Computed values

| Compound | Theory | Remark | Jump rate per path along the easiest diffusion direction at 25 °C [s⁻¹] | Jump rate per path along the easiest diffusion direction at 100 °C [s⁻¹] | Jump rate per path along the easiest diffusion direction at 250 °C [s⁻¹] | Jump rate per path along the easiest diffusion direction at 400 °C [s⁻¹] |
|---|---|---|---|---|---|---|
| single Mn adatom on one-layer MoS$_2$ | transition-state theory on rev-vdW-DF2 with r2SCAN+rVV10's prefactor | the same calculation in r2SCAN+rVV10 missed its lab check on barriers; assumes that the spin changes freely along the path; functionals disagree on its spin | 95000 | 3.3e+06 | 1.9e+08 | 1.7e+09 |